r²SCAN run on MgNb₄Ru₅ (P4/mmm) finished: colour CIELAB (L*) = 81, colour CIELAB (a*) = -2, colour CIELAB (b*) = -2, colour CIELAB (C*) = 3
r²SCAN run on GdCu(SeO₃)₂Cl (P1̄) finished: calculated least direct gap = 1.63 eV
r²SCAN run on Mn₆C₂N (P3̄1m) finished: states at the Fermi level per eV per atom of its element (Mn 3d) = 0.66, states at the Fermi level per eV per atom of its element (C 2p) = 0.10, states at the Fermi level per eV per atom of its element (N 2p) = 0.15
r²SCAN+rVV10 run on Cs₂KNbPo₄ (I4̄2m) finished: nearest neighbours (Nb–Po) = 2.72 Å, nearest neighbours (K–Po) = 3.49 Å, nearest neighbours (Cs–Po) = 3.78 Å
HSE06 run on α-GaF₃ finished: calculated least direct gap = 7.77 eV, calculated band gap with spin-orbit coupling = 7.75 eV [experiment: band gap = 9.8 eV]
r²SCAN run on UOs₂ (P6₃/mmc) finished: states at the Fermi level per eV per atom of its element (U 6d) = 0.38, states at the Fermi level per eV per atom of its element (U 5f) = 1.39, states at the Fermi level per eV per atom of its element (Os 5d) = 0.70
r²SCAN run on Ba₂RhPdGe (P4/nmm) finished: nearest neighbours (Rh–Ge) = 2.49 Å, nearest neighbours (Ba–Pd) = 3.10 Å
r²SCAN with spin–orbit coupling run on Mn₃Pd₁₂Sb (P4/mmm) finished: magnetic anisotropy constant = -0.17 MJ/m³, magnetic anisotropy energy = -0.085 meV per magnetic atom, spin magnetisation = 0.71 T
r²SCAN run on K₃ZnH₅ (I4/mcm) finished: energy above hull = 0.0 meV/atom, cohesive energy = 2.06 eV/atom, density = 2.01 g/cm³
r²SCAN+rVV10 run on PuSn₂Sb (P4/mmm) finished: plasma frequency = 4.76 eV, rms Fermi velocity = 5.94 ×10⁵ m/s, resistivity times mean free path = 15.0 ×10⁻¹⁶ Ω m², lowest plasma frequency = 4.73 eV, highest plasma frequency = 4.83 eV, resistivity times mean free path along best axis = 14.7 ×10⁻¹⁶ Ω m²
r²SCAN shifted to the HSE06 gap run on TlHg₂PdF₈ (P1̄) finished: calculated onset above band gap = 0.22 eV, onset of direct absorption at 10 per μm = 4.00 eV, direct absorption at 589 nm = 0.00 per μm, efficiency of an ideal solar cell 0.5 μm thick by direct absorption = 10.5 %
r²SCAN+rVV10 run on Se2F (P1) finished: hole mass (at 7° from [011]) = 0.13 m_e, hole mass (at 19° from [01−1]) = 2.4 m_e, hole mass (at 17° from the normal to the bc plane) = 2.5 m_e